First-principles data

Zr4SnC2As (#187), Si substituting for As, substituted fraction x = 1/4
functional: PBEsol
density of states within about 0.4 eV of the Fermi level: 0.409 states/eV per atom